Formula, Space group, System, Theory, Result
orthorhombic Cr₂OSeI₂, Pmm2, using the Cr₂OSI₂ cell parameters, PBEsol, density of states within about 0.2 eV of the Fermi level 0.173 states/eV per atom; spin polarisation near the Fermi level 99.71 %; largest spin moment on one atom 3.438 μB
tetragonal Sr₂TiNbO₆ (strontium titanium niobium oxide), P4/mmm, "ε_[001] = +2.4%, uniaxial", rVV10, density of states within about 0.2 eV of the Fermi level 0.201 states/eV per atom